B1 MgO, boron atom occupying a magnesium lattice site next to an oxygen vacancy (BMg–VO), charge +1 by DFT (r2SCAN) (remark: such values missed their lab check, which had only other elements; the frozen core may make Mg's shifts 10 to 20% too large) → Mg 2p ΔBE (initial state, defective minus perfect crystal, 2-atom average at 2.1 Å from the defect center) 0.71 eV, Mg 2p ΔBE (initial state, defective minus perfect crystal, 2-atom average at 2.5 Å from the defect center) 0.48 eV, Mg 2p initial-state CLS (binding-energy scale, perfect-crystal reference) of one atom at a distance of 3.0 Å from the defect centre 0.67 eV, Mg 2p initial-state CLS (binding-energy scale, perfect-crystal reference) of one atom at a distance of 3.1 Å from the defect centre 0.73 eV, Mg 2p ΔBE (initial state, defective minus perfect crystal, 2-atom average at 4.3 Å from the defect center) 0.70 eV